DFT results

PBEsol predicts that Mn2FeGe3 (Cmmm) has a net magnetic moment μ of 0.85 Bohr magnetons per atom.
mBEEF predicts that Sc2RuFeO6 (P4/mmm, #123) has an electronic DOS in a window of about ±0.2 eV centered on the Fermi energy of 0.338 states/eV per atom, a spin polarization near E_F of -47.86 % and a largest on-site spin moment of 3.916 μ_B.
PET-OMAD-S (machine-learned potential) gives Mo2CdC (R3m, #160) a volume per atom of 14.2 Å^3/atom.
r2SCAN predicts that Hf3ZrN4 (Pm-3m, #221) has a volume per atom of 11.6 Å^3/atom.